First-principles data

* CaYAgTeSe2 (Cmcm): r2SCAN+rVV10 hole mass along the a-axis 0.22 m_e, c-axis hole mass m_h,c 1.2 m_e, hole effective mass along [010] 8.7 m_e
* Ba3Fe2O8 (C2/m): r2SCAN+U m_h* along [101] 1.3 m_e, hole mass along an axis tilted 14° from [10−1] 2.5 m_e, hole effective mass along [010] 4.8 m_e
* Li2Tl3NpS6 (C2/m): DFT-r2SCAN hole mass along an axis tilted 4° from [101] 0.58 m_e, hole effective mass along [010] 1.3 m_e, hole mass along an axis tilted 11° from [10−1] 2.4 m_e
* Ni(SO4)2 (R3): r2SCAN+U basal-plane hole effective mass 36 m_e, c-axis hole mass m_h,c 18 m_e
* BeB2H6 (Ibam): r2SCAN+rVV10 hole effective mass along [010] 0.66 m_e, hole mass along the a-axis 5.2 m_e, c-axis hole mass m_h,c 9.2 m_e
* TlNpBr5 (C2/c): r2SCAN+rVV10 hole mass along the a-axis 2.1 m_e, hole effective mass perpendicular to the ab plane 3.4 m_e, hole effective mass along [010] 3.7 m_e
* In2ZrBr6 (P4/mnc): r2SCAN+rVV10 basal-plane hole effective mass 1.2 m_e, c-axis hole mass m_h,c 1.0 m_e
* TaPCl10 (P-1): r2SCAN+rVV10 hole effective mass at 5° from the b axis 2.7 m_e, effective mass of holes at 5° to the bc-plane normal 7.3 m_e, hole effective mass perpendicular to the ab plane 19 m_e
* NaNb6O15F (Amm2): DFT-r2SCAN hole mass along the a-axis 1.8 m_e, hole effective mass along [010] 6.5 m_e, c-axis hole mass m_h,c 8.1 m_e
* KTl2Ni2F7 (I4/mmm): r2SCAN+U basal-plane hole effective mass 1.3 m_e
* CaAgRuF6 (P42nm): DFT-r2SCAN basal-plane hole effective mass 12 m_e
* C9H5AsS2 (P21/c): r2SCAN+rVV10 hole effective mass along [010] 2.3 m_e, hole mass along the a-axis 3.3 m_e, hole effective mass perpendicular to the ab plane 7.5 m_e
* Cs2PbTa2O7 (Imm2): DFT-r2SCAN hole mass along the a-axis 1.3 m_e, c-axis hole mass m_h,c 1.3 m_e
* Li3CuO3 (P42/mnm): DFT-r2SCAN basal-plane hole effective mass 8.2 m_e, c-axis hole mass m_h,c 14 m_e
* AuCr(SO4)2 (C2/m): r2SCAN+U hole effective mass along [010] 7.1 m_e, hole effective mass at 20° from the c* axis 8.3 m_e, effective mass of holes at 20° to the a-axis 24 m_e
* Li2VO2F (C2/m): r2SCAN+U hole mass along the a-axis 1.7 m_e, hole effective mass along [010] 3.3 m_e
* InHfNbO6 (P-31c): DFT-r2SCAN basal-plane hole effective mass 7.7 m_e, c-axis hole mass m_h,c 1.2 m_e
* SrLa2Te4 (I-42d): r2SCAN+rVV10 basal-plane hole effective mass 0.53 m_e, c-axis hole mass m_h,c 5.4 m_e
* PbPdIO6 (C2): DFT-r2SCAN hole mass along an axis tilted 9° from [10−1] 1.9 m_e, hole effective mass along [010] 3.8 m_e, hole mass along an axis tilted 10° from [101] 5.4 m_e
* PrPm2N3 (P-3m1): DFT-r2SCAN basal-plane hole effective mass 0.44 m_e, c-axis hole mass m_h,c 0.46 m_e
* claudetite II (As2O3) (P21/c): r2SCAN+rVV10 hole effective mass along [010] 1.3 m_e, effective mass of holes at 12° to the a-axis 1.9 m_e, hole effective mass at 12° from the c* axis 2.3 m_e
* Cs2ReI4Br2 (C2/m): r2SCAN+rVV10 hole effective mass along [010] 0.64 m_e, hole mass along an axis tilted 26° from [101] 1.1 m_e, hole mass along an axis tilted 12° from [10−1] 26 m_e
* NiCr2Ti3(PO4)6 (P1): r2SCAN+U hole mass along an axis tilted 5° from [011] 5.0 m_e, hole mass along an axis tilted 4° from [01−1] 43 m_e
* MgSnF6 (R-3): DFT-r2SCAN basal-plane hole effective mass 12 m_e, c-axis hole mass m_h,c 8.8 m_e
* Li4Pu3AsS8 (R-3m): DFT-r2SCAN basal-plane hole effective mass 39 m_e
* GdCdSbO (P4/nmm): DFT-r2SCAN basal-plane hole effective mass 0.26 m_e, c-axis hole mass m_h,c 2.0 m_e
* Ba4La2RuSbO12 (C2/m): DFT-r2SCAN hole effective mass along [010] 1.6 m_e
* C11H8O3 (P-1): r2SCAN+rVV10 hole mass along an axis tilted 9° from [10−1] 20 m_e, effective mass of holes at 30° to the bc-plane normal 36 m_e
* DyBi2O4Br (P4/mmm): DFT-r2SCAN basal-plane hole effective mass 1.1 m_e, c-axis hole mass m_h,c 0.89 m_e
* RbGa3Br8 (C2/m): r2SCAN+rVV10 hole effective mass along [010] 2.4 m_e, effective mass of holes at 20° to the bc-plane normal 4.4 m_e, hole effective mass at 20° from the c axis 16 m_e
* MgInGaS4 (Imma): DFT-r2SCAN hole mass along the a-axis 0.70 m_e, c-axis hole mass m_h,c 1.3 m_e, hole effective mass along [010] 2.4 m_e
* MnGe4Se5 (I4): DFT-r2SCAN basal-plane hole effective mass 0.24 m_e, c-axis hole mass m_h,c 0.87 m_e